Computed values

- ScGeInTe4, sheet: PBE+D2 density of states N(E) averaged over approximately E_F ± 0.2 eV 0.438 states/eV per atom
- Ba3Al2Sn2 in Immm, +1.6% biaxial strain in the (001) plane: DFT-PBEsol density of states N(E) averaged over approximately E_F ± 0.2 eV 0.381 states/eV per atom, total energy per atom referenced to zero strain 3.673 meV/atom, mean in-plane stress σ_∥ (positive = tensile) 1.097 GPa